Simulation summary

- Cr3O8 (P42/mcm): r²SCAN+U calculated density 2.08 g cm⁻³, signed distance to the hull of all other phases (positive above) 183 meV atom⁻¹
- silver titanyl phosphate (Pnna), spin-restricted: r²SCAN+rVV10 calculated density 4.32 g cm⁻³, cohesive energy per atom 5.62 eV/atom